First-principles data

Formula & Symmetry & Theory & avg. NN distance at the Hg site (6 neighbors) [angstrom] \\
\hline
HgCdSn2Se4 & #12 & DFT (r2SCAN) & 2.942 \\
Hg5Se3Te2 & #12 & DFT (r2SCAN) & 2.955 \\
MgHg5SSe5 & Cm & hybrid DFT (HSE06) & 3.068 \\
HgPbSn2Te4 & #10 & DFT (r2SCAN) & 3.170 \\
Pb4Hg2S3Se3 & #12 & DFT (r2SCAN) & 2.882 \\
Hg6S3SeTe2 & #12 & DFT-PBEsol & 2.848 \\